First-principles data

Calculations on hexagonal caesium bismuthide (Cs3Bi) (No. 194) with PBEsol (remark: doubtful) yield a N(E) within ~0.2 eV of EF of 0.216 states/eV per atom.